DFT results

r²SCAN run on ZrTa2Pd9 [I4/mmm] finished: electric field gradient (EFG) Vzz at zirconium nuclei = -4.41 ×10²¹ V/m², Zr-site field-gradient asymmetry parameter = 0.00, absolute value of the nuclear quadrupole coupling constant of zirconium = 18.8 MHz, highest zero-field quadrupole resonance frequency of the Zr nuclei = 5.63 MHz, electric field gradient (EFG) Vzz at tantalum nuclei = -9.02 ×10²¹ V/m², Ta-site field-gradient asymmetry parameter = 0.00
r²SCAN run on CoCr2Se3S [Cm] finished: electric field gradient (EFG) Vzz at cobalt nuclei = 6.77 ×10²¹ V/m², Co-site field-gradient asymmetry parameter = 0.85, absolute value of the nuclear quadrupole coupling constant of cobalt = 68.8 MHz, highest zero-field quadrupole resonance frequency of the Co nuclei = 13.6 MHz, electric field gradient (EFG) Vzz at sulfur nuclei = 2.67 ×10²¹ V/m², S-site field-gradient asymmetry parameter = 0.50
r2SCAN+rVV10 run on CsZnUTe3 [Cmcm] finished: electric field gradient (EFG) Vzz at cesium nuclei = 2.42 ×10²¹ V/m², Cs-site field-gradient asymmetry parameter = 0.65, absolute value of the nuclear quadrupole coupling constant of cesium = 0.201 MHz, highest zero-field quadrupole resonance frequency of the Cs nuclei = 0.041 MHz, electric field gradient (EFG) Vzz at zinc nuclei = -3.20 ×10²¹ V/m², Zn-site field-gradient asymmetry parameter = 0.36
r2SCAN+rVV10 run on La7ZnCl12 [R-3] finished: electric field gradient (EFG) Vzz at zinc nuclei = 4.55 ×10²¹ V/m², Zn-site field-gradient asymmetry parameter = 0.00, absolute value of the nuclear quadrupole coupling constant of zinc = 13.4 MHz, highest zero-field quadrupole resonance frequency of the Zn nuclei = 4.03 MHz
r²SCAN run on YCu2Zn2 [P4/nmm] finished: electric field gradient (EFG) Vzz at yttrium nuclei = 4.28 ×10²¹ V/m², Y-site field-gradient asymmetry parameter = 0.00
r²SCAN run on RaSr3Zr4O12 [Amm2] finished: electric field gradient (EFG) Vzz at radium nuclei = -1.65 ×10²¹ V/m², Ra-site field-gradient asymmetry parameter = 0.18, electric field gradient (EFG) Vzz at zirconium nuclei = -1.36 ×10²¹ V/m², Zr-site field-gradient asymmetry parameter = 0.40, absolute value of the nuclear quadrupole coupling constant of zirconium = 5.77 MHz, highest zero-field quadrupole resonance frequency of the Zr nuclei = 1.68 MHz
r2SCAN+rVV10 run on KGa3Cl8 [C2/m] finished: electric field gradient (EFG) Vzz at potassium nuclei = -1.82 ×10²¹ V/m², K-site field-gradient asymmetry parameter = 0.56, absolute value of the nuclear quadrupole coupling constant of potassium = 2.66 MHz, highest zero-field quadrupole resonance frequency of the K nuclei = 1.40 MHz
r2SCAN+rVV10 run on K3Y3ThTe8 [R-3m] finished: electric field gradient (EFG) Vzz at potassium nuclei = -0.80 ×10²¹ V/m², K-site field-gradient asymmetry parameter = 0.40, absolute value of the nuclear quadrupole coupling constant of potassium = 1.16 MHz, highest zero-field quadrupole resonance frequency of the K nuclei = 0.595 MHz, electric field gradient (EFG) Vzz at yttrium nuclei = -0.22 ×10²¹ V/m², Y-site field-gradient asymmetry parameter = 0.07
r²SCAN run on Hf4FeSi [P4/mcc] finished: electric field gradient (EFG) Vzz at hafnium nuclei = 10.3 ×10²¹ V/m², Hf-site field-gradient asymmetry parameter = 0.48, absolute value of the nuclear quadrupole coupling constant of hafnium = 836 MHz, highest zero-field quadrupole resonance frequency of the Hf nuclei = 175 MHz, electric field gradient (EFG) Vzz at iron nuclei = -2.93 ×10²¹ V/m², Fe-site field-gradient asymmetry parameter = 0.00
r²SCAN run on MgZnS2 [P-4m2] finished: electric field gradient (EFG) Vzz at magnesium nuclei = -0.35 ×10²¹ V/m², Mg-site field-gradient asymmetry parameter = 0.00, absolute value of the nuclear quadrupole coupling constant of magnesium = 1.66 MHz, highest zero-field quadrupole resonance frequency of the Mg nuclei = 0.499 MHz, electric field gradient (EFG) Vzz at zinc nuclei = 0.82 ×10²¹ V/m², Zn-site field-gradient asymmetry parameter = 0.00
r²SCAN run on TiTaMn [Imma] finished: electric field gradient (EFG) Vzz at titanium nuclei = 2.61 ×10²¹ V/m², Ti-site field-gradient asymmetry parameter = 0.03, absolute value of the nuclear quadrupole coupling constant of titanium = 15.6 MHz, highest zero-field quadrupole resonance frequency of the Ti nuclei = 3.34 MHz, electric field gradient (EFG) Vzz at tantalum nuclei = 5.08 ×10²¹ V/m², Ta-site field-gradient asymmetry parameter = 0.98
r²SCAN run on KV5S8 [Cm] finished: electric field gradient (EFG) Vzz at potassium nuclei = 1.68 ×10²¹ V/m², K-site field-gradient asymmetry parameter = 0.83, absolute value of the nuclear quadrupole coupling constant of potassium = 2.45 MHz, highest zero-field quadrupole resonance frequency of the K nuclei = 1.36 MHz